Calculations on a complex of a Ge-on-Si substitution and H in an interstitial position in β-silicon nitride (net charge 0, electron spin 1/2, roughly Cs local symmetry) with r²SCAN on HSE06 geometries (remark: this charge is never the stable one) yield a total net spin on germanium atoms of 0.50 electrons, a total net spin on hydrogen atoms of 0.00 electrons, a total net spin on nitrogen atoms of 0.48 electrons and a total net spin on silicon atoms of 0.02 electrons. With HSE06, we obtain for a N-on-Si substitution in zinc-blende Si₀.₅Ge₀.₅ [F4̄3m, no. 216] (ordered alloy, q = 0, S = 1/2, near-Td) a total net spin on germanium atoms of 0.59 electrons, a total net spin on nitrogen atoms of 0.08 electrons and a total net spin on silicon atoms of 0.33 electrons. With r²SCAN on HSE06 geometries, we obtain for a vacancy of O in α-quartz GeO2 [P3121] (charge +1, spin 1/2, about C1 symmetry) (remark: this charge is never the stable one) a total net spin on germanium atoms of 0.62 electrons and a total net spin on oxygen atoms of 0.38 electrons. With PBEsol on HSE06 geometries, we obtain for a complex of a substitutional Ge impurity and a substitutional Zn impurity in diamond cubic silicon (+1 charge state, S = 3/2, near-C3v symmetry) (remark: the ground state is unsure; probably depends on the cell's size; sensitive to the k-mesh) a total net spin on germanium atoms of 0.18 electrons, a total net spin on silicon atoms of 2.58 electrons and a total net spin on zinc atoms of 0.24 electrons. Calculations on a Ge-on-Hf substitution in ordered Hf₀.₅Zr₀.₅O₂ [Pc, no. 7] (polar orthorhombic phase, alternating Hf/Zr (001) layers, charge state -1, S = 1/2, approximately C1 symmetry) with HSE06 (remark: this charge is never the stable one) yield a total net spin on germanium atoms of 0.47 electrons, a total net spin on hafnium atoms of 0.02 electrons, a total net spin on oxygen atoms of 0.47 electrons and a total net spin on zirconium atoms of 0.03 electrons. With PBEsol on HSE06 geometries, we obtain for a Ge-on-Si substitution in sinoite (disilicon dinitride oxide) (q = -1, S = 1/2, approximately C1 symmetry) (remark: this charge is never the stable one) a total net spin on germanium atoms of 0.39 electrons, a total net spin on nitrogen atoms of 0.32 electrons, a total net spin on oxygen atoms of 0.22 electrons and a total net spin on silicon atoms of 0.07 electrons.